Computed values

With rev-vdW-DF2, we obtain for decomposition of adsorbed Zn(C₂H₅)F to adsorbed ZnF and adsorbed C₂H₅ on the Rh(111) surface (remark: this method puts whole depositions too far uphill) a reaction energy for separately adsorbed reactants and products of -0.57 eV.
With rev-vdW-DF2, we obtain for Si3H8 adsorbed on Si-terminated HfSi(210) (axes b < c < a) (remark: this method missed its lab check; an adsorbate has partly split) an adsorption energy (negative values indicate binding) of -2.54 eV and an E_form using SiH₄ gas and H₂ gas as references of -2.38 eV.
Calculations on an ordered monolayer of the carboxylic acid C13H26O2 (R-COOH → RCOO* + ½ H2, R = dodecyl) on pristine (110) facet of W (areal density 3.54 nm⁻², 1-molecule supercell) with rev-vdW-DF2 (remark: this kind of calculation missed its lab check; such tilts were far too large; a carboxylate has bent over, and binds through its carbon too; a packing with broken molecules is lower, so the layer may not last) yield a chain tilt angle from the surface normal of 53 °.
With HISS, we obtain for a substitutional Mn impurity at the La site (MnLa) in hexagonal La₂O₃ (net magnetization 3 μB (q = +1), 4 μB (q = 0), metastable geometry for q = 0) (remark: one charge is never the lowest (negative U); such values missed their lab check) a structural relaxation energy of the q = +1 state from the atomic positions of the q = 0 state of 1.56 eV, a SHR in charge state +1, from the geometry of charge state 0 of 37, an effective vibrational energy ħΩ of the charge +1 state along the +1/0 configuration coordinate of 39 meV, a structural relaxation energy of the q = 0 state from the atomic positions of the q = +1 state of 1.77 eV, a SHR in charge state 0, from the geometry of charge state +1 of 46 and an effective vibrational energy ħΩ of the charge 0 state along the +1/0 configuration coordinate of 36 meV.